At the ωB97M-V/SMD//B3LYP-D4 with no outer waters level, the aqueous equilibrium [TaO(OH)3(H2O)2] + C2H8O7P2 ⇌ [Ta(C2H6O7P2)(OH)3(H2O)] + 2 H2O (ligand, in any protonation state: 1-hydroxyethane-1,1-diphosphonate) (remark: not checked against measurements, and ωB97M-V/SMD's mean absolute error on binding constants is 8.1 log units) shows a base-10 logarithm of the equilibrium constant at 25 °C of 17.5 and a Δ_rG⦵(25 °C) of -99.7 kJ mol⁻¹. According to rev-vdW-DF2, benzaldehyde adsorbed on bare β-Mo2N(001) (molecular adsorption, coverage 0.69 nm⁻²) (remark: the same calculation in r2SCAN+rVV10 missed its lab check; the surface is metastable, as it has a lower form) has an energy of adsorption, negative when adsorption is favorable of -3.67 eV. According to r2SCAN, GaN in the P63mc structure containing 9.2×10²⁰ sulfur impurities per cubic centimeter on 2.08% of the nitrogen lattice positions (periodic dopants in the neutral charge state, lattice vectors of the r2SCAN-relaxed undoped host, spin-orbit effects omitted) (remark: the same calculation in HSE06 missed its lab check) has a computed shift in band-gap energy when the undoped host is given as many electrons, balanced by a uniform positive background charge of -0.017 eV, a shift of the absorption edge to higher energy in the dopant-free host with the same number of extra electrons in jellium of 1.316 eV, a Drude effective mass of the pure host with as many conduction electrons on a homogeneous positive background of 0.419 m₀ and an intraband plasma frequency of the pure host at equal electron doping with a homogeneous neutralizing background of 1.73 eV. At the r2SCAN+rVV10 level, orthorhombic Pca2₁ Hf0.5Zr0.5O2 (uniform cation-plane-crossing switching path through Pbcm (oxygen crosses), (001) film, ε_biax = -2%, one quasirandom Hf16Zr16O64 cell) (remark: not checked against measurements) shows a polarization switching barrier of 143.3 meV per formula unit and a half the switched polarization along c of 65.6 μC/cm2. According to r2SCAN ΔSCF, an O atom (bonded to 3 Hf at 2.13 to 2.25 Å and 1 Ti at 2.31 Å; 2.4 Å into the amorphous HfO2 from the electrode's outer plane) in a stack of metal-insulator-metal stack (amorphous HfO2, Ti3AlC(001) electrodes) (remark: atoms' shifts narrowly missed their lab check; one small model of the interface; the stack's own moments are left out; the shift's zero is unsure by a few tenths of an eV) has an O 1s core-level shift with respect to the mean binding energy in a-HfO2 3–5.5 Å from the metal of -0.09 eV. At the RPBE//r2SCAN+rVV10 level, the removal of one surface atom as Ni(g) on initially clean NiAl(110) after adsorption of 13.0 Br atoms per nm² (in-plane supercell area: 0.92 nm2) (remark: not checked against measurements; a rebuilt layer, which a real surface needn't reach; an upper bound) shows an energy required for removal at the least strongly held site found, any ligands being taken from the surface of 4.57 eV. At the CCSD(T)//ωB97X-D3(BJ) level, the gas-phase ion-pair formation e⁻ + AlBr3(C2H4) → AlBr3⁻ + C2H4⁺ + e⁻ (remark: not checked against measurements) shows a thermochemical threshold E_th(0 K) of 9.42 eV. At the DD-PBE0 on r2SCAN geometries level, an additional tin atom in the amorphous SiO2 matrix (charge state +1, E_F at midgap, averaged over the lowest-energy site of each cell) (remark: not checked against measurements; a learned potential made the glass) shows a solution energy relative to a free Sn atom of -1.36 eV. At the transition-state theory on optB88-vdW//r2SCAN+rVV10 level, the reaction [C2H3O2]* + Ru(EtCp)(dmpd) → dmpd* + [C2H3O2]Ru(EtCp)* (Ru(EtCp)(dmpd) = (2,4-dimethylpentadienyl)(ethylcyclopentadienyl)ruthenium) at a full inhibitor layer of acetic acid (bound by AcOH → C2H3O2* + ½ H2; 7.6 per nm²) on bare Ru(0001) (1.57 nm² cell, gas at 10 Pa) (remark: not checked against measurements; a surface atom is drawn up, over an unknown barrier; from a constrained structure, not a true saddle; its electronic state is in doubt; the final products' energy is unknown; with estimated vibrations) shows a log10 of the site-normalized net reaction rate in s⁻¹ at 150 °C, with competing channels neglected of -88.5, a log10 of the site-normalized net reaction rate in s⁻¹ at 250 °C, with competing channels neglected of -71.8 and a log10 of the site-normalized net reaction rate in s⁻¹ at 350 °C, with competing channels neglected of -60.4. According to ωB97M-V//ωB97X-D3(BJ), gaseous Si(SiH3)2 (name: bis(silyl)silicon) has a vertical ionization energy of 8.60 eV and an adiabatic ionization energy (AIE) of 7.85 eV. According to r2SCAN+rVV10, the reaction Al(HCOO)2* + F* + HCOOH(g) → Al(HCOO)3* + HF(g) at a top Al atom (originally bonded to 2 O and 2 F) on amorphous Al2O3 film surface carrying 7.2 fluorine atoms per nm² (in-plane supercell area: 1.11 nm2) (remark: not checked against measurements; a state may be metastable; one patch of a glass that a learned potential made; the surface is metastable, as it has a lower form) has a reaction energy of the ligand's uptake of -0.22 eV. At the RPBE//rev-vdW-DF2 level, the elementary step CH2C(O)CHC(CH2)O* + O* → CH2C(O)CHC(CH)O* + OH* on Mo(321) (remark: not checked against measurements) shows a ΔE_rxn (species adsorbed separately) of 0.12 eV.